Fr2Sb3 (Fmmm) was studied in r²SCAN+rVV10, where its ⟨V_Bader⟩(Fr) equals 47.8 Å³ and its ⟨V_Bader⟩(Sb) equals 49.2 Å³.
Sr2Cr3As2O2 (#139) was studied in r²SCAN, where its ⟨V_Bader⟩(Sr) equals 16.6 Å³, its ⟨V_Bader⟩(Cr) equals 12.8 Å³, its ⟨V_Bader⟩(As) equals 27.8 Å³ and its ⟨V_Bader⟩(O) equals 13.0 Å³.
Mg4Pd15Zn (#123) was studied in r²SCAN, where its ⟨V_Bader⟩(Mg) equals 5.3 Å³, its ⟨V_Bader⟩(Pd) equals 17.9 Å³ and its ⟨V_Bader⟩(Zn) equals 11.2 Å³.
Hf2Ni9Sn (P4/mmm) was studied in r²SCAN, where its ⟨V_Bader⟩(Hf) equals 11.9 Å³, its ⟨V_Bader⟩(Ni) equals 12.5 Å³ and its ⟨V_Bader⟩(Sn) equals 14.8 Å³.
Within r²SCAN, CuSn (#63) is found to have a ⟨V_Bader⟩(Cu) of 14.5 Å³ and a ⟨V_Bader⟩(Sn) of 21.9 Å³.
V2RhAu (#123) was studied in r²SCAN, where its ⟨V_Bader⟩(V) equals 10.5 Å³, its ⟨V_Bader⟩(Rh) equals 17.3 Å³ and its ⟨V_Bader⟩(Au) equals 19.5 Å³.
Within r²SCAN, NaPd2S3 (P-3m1) is found to have a ⟨V_Bader⟩(Na) of 10.5 Å³, a ⟨V_Bader⟩(Pd) of 18.3 Å³ and a ⟨V_Bader⟩(S) of 25.1 Å³.
BaSr2Cu3O6 (#123) was studied in r²SCAN+U, where its ⟨V_Bader⟩(Ba) equals 22.2 Å³, its ⟨V_Bader⟩(Sr) equals 17.6 Å³, its ⟨V_Bader⟩(Cu) equals 14.6 Å³ and its ⟨V_Bader⟩(O) equals 13.2 Å³.
Within r²SCAN+rVV10, CrMoSe4 (#187) is found to have a ⟨V_Bader⟩(Cr) of 10.2 Å³, a ⟨V_Bader⟩(Mo) of 13.8 Å³ and a ⟨V_Bader⟩(Se) of 24.9 Å³.
Yb3PbO (Pm-3m) was studied in r²SCAN, where its ⟨V_Bader⟩(Yb) equals 17.7 Å³, its ⟨V_Bader⟩(Pb) equals 43.7 Å³ and its ⟨V_Bader⟩(O) equals 13.1 Å³.
SrAg2In4 (#62) was studied in r²SCAN, where its ⟨V_Bader⟩(Sr) equals 19.8 Å³, its ⟨V_Bader⟩(Ag) equals 23.9 Å³ and its ⟨V_Bader⟩(In) equals 25.8 Å³.
NiB2S4O16 (#15) was studied in r²SCAN+U, where its ⟨V_Bader⟩(Ni) equals 8.7 Å³, its ⟨V_Bader⟩(B) equals 1.1 Å³, its ⟨V_Bader⟩(S) equals 3.5 Å³ and its ⟨V_Bader⟩(O) equals 15.2 Å³.
TiMoAs4 (#8) was studied in r²SCAN, where its ⟨V_Bader⟩(Ti) equals 9.9 Å³, its ⟨V_Bader⟩(Mo) equals 14.3 Å³ and its ⟨V_Bader⟩(As) equals 19.9 Å³.
Ag2HgCl4 (#82) was studied in r²SCAN+rVV10, where its ⟨V_Bader⟩(Ag) equals 20.6 Å³, its ⟨V_Bader⟩(Hg) equals 21.2 Å³ and its ⟨V_Bader⟩(Cl) equals 26.3 Å³.
Pd(SO4)2 (#12) was studied in r²SCAN+rVV10, where its ⟨V_Bader⟩(Pd) equals 12.1 Å³, its ⟨V_Bader⟩(S) equals 3.7 Å³ and its ⟨V_Bader⟩(O) equals 14.8 Å³.
SrMo2O2(P2O7)2 (#14) was studied in r²SCAN+U, where its ⟨V_Bader⟩(Sr) equals 17.6 Å³, its ⟨V_Bader⟩(Mo) equals 9.7 Å³, its ⟨V_Bader⟩(P) equals 2.8 Å³ and its ⟨V_Bader⟩(O) equals 15.4 Å³.
Within r²SCAN, ScCu4ZnAl2 (#166) is found to have a ⟨V_Bader⟩(Sc) of 10.7 Å³, a ⟨V_Bader⟩(Cu) of 17.2 Å³, a ⟨V_Bader⟩(Zn) of 12.4 Å³ and a ⟨V_Bader⟩(Al) of 9.8 Å³.
Fe3RhIr12 (P4/mmm) was studied in r²SCAN, where its ⟨V_Bader⟩(Fe) equals 9.0 Å³, its ⟨V_Bader⟩(Rh) equals 12.5 Å³ and its ⟨V_Bader⟩(Ir) equals 15.2 Å³.
Sr3Pd4Si2 (#12) was studied in r²SCAN, where its ⟨V_Bader⟩(Sr) equals 19.7 Å³, its ⟨V_Bader⟩(Pd) equals 27.3 Å³ and its ⟨V_Bader⟩(Si) equals 19.6 Å³.
BiMgAuTe3 (P21/m) was studied in r²SCAN+rVV10, where its ⟨V_Bader⟩(Bi) equals 26.9 Å³, its ⟨V_Bader⟩(Mg) equals 7.0 Å³, its ⟨V_Bader⟩(Au) equals 23.5 Å³ and its ⟨V_Bader⟩(Te) equals 39.6 Å³.
CsAgB2Cl8 (#147) was studied in r²SCAN+rVV10, where its ⟨V_Bader⟩(Cs) equals 34.7 Å³, its ⟨V_Bader⟩(Ag) equals 19.8 Å³, its ⟨V_Bader⟩(B) equals 2.5 Å³ and its ⟨V_Bader⟩(Cl) equals 28.2 Å³.
CaY2Se4 (#63) was studied in r²SCAN+rVV10, where its ⟨V_Bader⟩(Ca) equals 14.6 Å³, its ⟨V_Bader⟩(Y) equals 15.0 Å³ and its ⟨V_Bader⟩(Se) equals 35.4 Å³.
SmEuCuS3 (#62) was studied in r²SCAN, where its ⟨V_Bader⟩(Sm) equals 17.3 Å³, its ⟨V_Bader⟩(Eu) equals 19.9 Å³, its ⟨V_Bader⟩(Cu) equals 13.2 Å³ and its ⟨V_Bader⟩(S) equals 27.1 Å³.
Within r²SCAN+U, Ruddlesden-Popper Sr3Co2O7 is found to have a ⟨V_Bader⟩(Sr) of 15.7 Å³, a ⟨V_Bader⟩(Co) of 6.8 Å³ and a ⟨V_Bader⟩(O) of 12.5 Å³.